Simulation summary

AlB2-type MnB2 [P6/mmm] / r2SCAN+rVV10 / E_form -0.4 eV/atom [lab value: formation enthalpy -94.14 kJ/mol (298 K)]
ThSi2N2 [P-3m1] / r2SCAN+D4 / E_form -1.2 eV/atom